| Formula | Method | Remark | Mean Sn-O bond length [Å] |
|---|---|---|---|
| amorphous SnO2 | r²SCAN | a learned potential made the glass | 2.082 |